Simulation summary

crystal  symmetry  functional  result  experiment
Mn4Nb2O13  C2/m  HSE06  theoretical smallest valence-to-conduction band separation at the same k-point 1.61 eV  -
Cs3MgBr4Cl  No. 140  r²SCAN  cell volume per atom 39.3 Å³ per atom  -
LiVO(PO4)  No. 67  r²SCAN+U  ΔE_f -2.55 eV per atom  -
Cs2ZrF6  P-3m1  r²SCAN, under hydrostatic pressure  bulk modulus from hydrostatic compression 25 GPa  -
KCuCoSe2  I-4m2  r²SCAN  modulus of rigidity (G) 16 GPa; tensile modulus 42 GPa  -
Sr2ZnO2Cl2  No. 139  r²SCAN+rVV10  modulus of rigidity (G) 39 GPa; tensile modulus 99 GPa  -
Na2La2O2Br5  C2/m  r²SCAN  net magnetic moment μ 0.00 Bohr magnetons per atom  -
UO3  No. 65  r²SCAN+rVV10  net magnetic moment μ 0.00 Bohr magnetons per atom  -
NbVI6  No. 10  r²SCAN+rVV10  ΔE_f -0.59 eV per atom  -
Na2CoF6  No. 14  r²SCAN+U  cell volume per atom 12.8 Å³ per atom  -
V3MnN  No. 221  r²SCAN  cell volume per atom 12.2 Å³ per atom  -
FeSi  No. 221  HSE06 with spin-orbit coupling  theoretical E_gap 0.00 eV  FeSi (B20 (ε), P213): band gap = 0.05 eV